Computed values

Crystal  Case  Method  Remark  Result
amorphous multicomponent oxide with In, Ga and Zn cations in a mole ratio of 3:1:1  O atom (bonded to 3 In and 1 Zn; 3.19 Å from the defect) at an O vacancy (charge +2; the missing O was bonded to 2 In, 1 Ga and 1 Zn; nearest metals Zn at 2.1 Å, In at 2.5 Å, In at 2.5 Å, Ga at 2.7 Å and In at 3.5 Å)  r2SCAN  not checked against measurements; a learned potential made the glass; includes a lasting rearrangement of the glass; without the cell's charged background, about 0.2 eV higher per unit of positive charge; with the core hole its sign may differ  initial-state O 1s binding energy relative to the average for oxygen in the defect-free film 0.17 eV; initial-state O 1s core-level binding energy shift relative to the same atom in the defect-free structure 0.15 eV
H⁺ release from aqueous [Mn(OH)2(H2O)4]⁺ to form dissolved [Mn(OH)3(H2O)3]  -  PBE0-D3(BJ)/SMD//B3LYP-D4 with no outer waters and a literature proton hydration energy  the same calculation in ωB97M-V/SMD missed its lab check; the method's mean absolute error on like measurements is 4.1 log units  −log₁₀ K_a (T = 25 °C) 5.2
S substituting for Si at the coincidence interface of Pnma NiSi(010) with Ta-terminated WC-type TaN(0001)  one solute atom per 1.42 nm², matched at 5:19 surface cells, rotated by 7.4°, TaN strained by 3.5% and -3%  PBEsol  the same calculation in r2SCAN missed its lab check; an idealized interface, with no sites tried inside the TaN; the fracture surfaces are metastable; the conductor would break within itself first  Rice-Wang strengthening energy per solute atom (positive = strengthening, negative = embrittling), solute remaining on the TaN surface -2.33 eV
gas-phase dissociative electron attachment e⁻ + SiH(OEt) → Si(OEt) + H⁻  -  ωB97M-V//ωB97X-D3(BJ)  not checked against measurements  reaction threshold energy from thermochemistry at 0 K 2.46 eV
gas-phase dissociative ionization e⁻ + TaCl5(PMe3) → TaCl4(PMe3)⁺ + Cl + 2 e⁻  -  PBE0-D3(BJ)//ωB97X-D3(BJ)  not checked against measurements  reaction threshold energy from thermochemistry at 0 K 10.09 eV
gaseous Mo(NMe2)  name: (dimethylamido)molybdenum  B2GP-PLYP-D3(BJ)//ωB97X-D3(BJ)  not checked against measurements  adiabatic IE 6.14 eV; EA (vertical) 0.45 eV
amorphous multicomponent oxide with In, Ga and Zn cations in a mole ratio of 3:1:2  metal atom (of those within 4 Å) whose 1s level changes most at an O vacancy (charge +2)  r2SCAN ΔSCF  not checked against measurements; a learned potential made the glass; without the cell's charged background, about 0.2 eV higher per unit of positive charge; some sites include a lasting rearrangement of the glass  average In 3d chemical shift at 12 indium sites from the mean indium binding energy in the defect-free film 0.49 eV; lower end of the range of In 3d binding-energy shifts ΔE_b at 12 In sites (zero at the In mean of the film without defects) -0.03 eV; highest indium 3d binding-energy shift among the 12 sites occupied by indium, with that element's mean in the defect-free film taken as zero 0.84 eV; average In 3d chemical shift for indium bonded to 4 O (4 sites, relative to the mean indium binding energy in the defect-free film) 0.65 eV; average In 3d chemical shift for indium bonded to 5 O (8 sites, relative to the mean indium binding energy in the defect-free film) 0.40 eV; average Zn 2p chemical shift at 9 zinc sites from the mean zinc binding energy in the defect-free film 0.60 eV
reaction Ru(C2H5)Cp(CO)2* → Ru(C2H5)Cp(CO)* + CO* on Ru(0001) precovered with 7.5 H per nm²  1.59 nm² cell  RPBE//rev-vdW-DF2  the top lies below the separated reactants or products  intrinsic activation energy of the surface step, from the adsorbed reactant -0.02 eV; E_TS − E(gas-phase reactant) -0.06 eV; coverage-induced shift of the transition-state energy from its clean-surface value, both relative to the gas phase 0.23 eV